Simulation summary

With LDA, we obtain for the P21/c monoclinic phase of Hf0.5Zr0.5O2 with Pb dopants at 9.38% of cation sites and charge-neutralizing O vacancies at 4.69% of sites (no applied stress, one SQS realization with cell contents Zr15Hf14Pb3O61) (remark: not checked against measurements) an energy above the polar orthorhombic phase (Pca2_1) of -2.2 meV per formula unit.